Computed values

r2SCAN+rVV10 predicts that Cd₂RuH₆ [R3̄, #148] has a net spin moment of 0.0 μB per atom.
DFT-r2SCAN predicts that AlAuYb [Pnma, #62] has a net spin moment of 0.0 μB per atom.
DFT-r2SCAN predicts that MoSm₂SiO₈ [I4̄, #82] (remark: 4f moments left out) has a net spin moment of 0.0 μB per atom.
DFT-r2SCAN predicts that Ca2ZnPN [P4/mmm] has a net spin moment of 0.0 μB per atom.